Simulation summary

* OsPtSb₆ (C2/m): r2SCAN+rVV10 density 9.09 g/cc, signed distance to the hull of all other phases (positive above) -36 meV per atom, atomisation energy per atom 4.20 eV per atom
* Fe8Al3 (C2/m): DFT-r2SCAN heat of formation -0.17 eV per atom
* Sr₂SmBiO₆ (P2₁/c): DFT-HSE06 volume 15.2 Å³ per atom
* Ag2HgGeSeS3 (Cm), (001) surface: r2SCAN+rVV10 (remark: may be polar) surface energy σ 1.02 J m⁻²
* Pb₂TeCl₂ (P3̄m1): r2SCAN+rVV10 magnetic moment 0.00 μB/atom
* ordered Ge₀.₁₂₅Si₀.₈₇₅V₂O₇ (R3̄): DFT-r2SCAN volume 13.6 Å³ per atom
* ScIrAl₅ (P4/mmm), (102) slab: DFT-r2SCAN work function φ 4.30 eV
* Ba₂Ni₂Ir (R3̄m): r2SCAN+rVV10 (remark: the magnetic order is undecided) magnetic moment 0.16 μB/atom
* Mo₃MnB₄ (Pm), (112̄) slab: DFT-r2SCAN surface energy σ 2.68 J m⁻²
* Zr6AlTe2 (P-62m), (10-10) surface: DFT-r2SCAN work function φ 3.60 eV
* NaMo₆Se₈ (R3̄), (101̄1) slab: DFT-r2SCAN surface energy σ 0.33 J m⁻²
* Sc2Te (C2/m), (203) surface: r2SCAN+rVV10 surface energy σ 0.95 J m⁻²
* LiZn₂GaSe₄ (I4̄2m): G0W0 from r2SCAN calculated fundamental band gap from G₀W₀ 3.25 eV
* Sc₂C (P3̄m1), Heᵢ: DFT-r2SCAN net spin moment change of the simulation cell after inserting one helium atom 0.86 μ_B
* Rb₄SnO₄ (P1̄): DFT-HSE06 calculated band gap Eg 3.76 eV
* Hf2TiN3 (I4/mmm): OFR2 volume 10.9 Å³ per atom